Q: What does r2SCAN+rVV10 give for the reaction O-H* + SiMe3(OMe) + MeNH2 → O-SiMe3* + MeOH + MeNH2 (first ligand exchange) on α-cristobalite SiO2(101) with 4.9 single silanols per nm² (1.63 nm² cell) (remark: the saddle may be that of another motion)?
A: The zero-point energy correction to the activation energy from the adsorbed state is -0.01 eV and the zero-point vibrational energy (ZPVE) correction to the TS energy, relative to the separated reactants is 0.03 eV.